Calculated properties

With r2SCAN+rVV10, we obtain for the (100) surface plane of PdCrO4 in Cmmm (9.4 Å film) (remark: doubtful: it includes the strain energy of another functional's geometry) an E_surf of 1.44 J/m2.
With PET-OMat-S (machine-learned potential), we obtain for the (001) surface plane of Pd2NiTe4 in C2/m (11.6 Å film) an E_surf of 0.69 J/m2.
Calculations on the (100) surface plane of In3GaAl2N6 in C2 (14.9 Å film) with r²SCAN yield an E_surf of 1.90 J/m2.
With PET-OMAD-S (machine-learned potential), we obtain for the (010) surface plane of La2WMoC3 in Cm (6.8 Å film) an E_surf of 1.75 J/m2.
Calculations on the (100) surface of HfZr2Ga2 in P4/mbm (10.8 Å film) with optB88-vdW (remark: doubtful: it includes the strain energy of another functional's geometry) yield an E_surf of 2.16 J/m2.
Calculations on the (11-20) surface plane of HfNb2WN4 in P-6m2 (4.5 Å film) with HSE06 (remark: doubtful: it includes the strain energy of another functional's geometry) yield an E_surf of 2.24 J/m2.
With PBEsol, we obtain for the (11-20) surface plane of Sn2AsTe in R-3m (6.3 Å film) an E_surf of 0.51 J/m2.
With HISS, we obtain for the (100) surface of Cu3InSe4 in I-42m (8.4 Å film) (remark: doubtful: it includes the strain energy of another functional's geometry) an E_surf of 0.66 J/m2.
Calculations on the (110) surface plane of Sc5Pd4Au in P4/mmm (9.2 Å film) with r2SCAN+SOC (remark: doubtful: it includes the strain energy of another functional's geometry) yield an E_surf of 1.23 J/m2.
Calculations on the (001) surface plane of RhAsTe in P213 (6.2 Å film) with r²SCAN yield an E_surf of 0.85 J/m2.
With SCAN, we obtain for the (100) surface plane of ordered Mg0.5Cd0.5S in Pna21 (3.5 Å film) (remark: doubtful: it includes the strain energy of another functional's geometry) an E_surf of 0.43 J/m2.
Calculations on the (110) surface of TiPtAu in I4mm (4.7 Å film) with LDA (remark: doubtful: it includes the strain energy of another functional's geometry) yield an E_surf of 2.00 J/m2.
With HSE06, we obtain for the (11-20) surface plane of ZrNiGe in P63mc (4.1 Å film) (remark: doubtful: it includes the strain energy of another functional's geometry) an E_surf of 2.02 J/m2.
Calculations on the (100) surface of BaCu8P4 in P-1 (10.1 Å film) with r²SCAN yield an E_surf of 1.04 J/m2.
Calculations on the (100) surface plane of Ca2IrPdZn in Imm2 (4.2 Å film) with optB88-vdW (remark: doubtful: it includes the strain energy of another functional's geometry) yield an E_surf of 1.32 J/m2.
With PET-MAD-S 1.6 (machine-learned potential), we obtain for the (110) surface plane of ScHfCu in I4mm (8.9 Å film) an E_surf of 1.59 J/m2.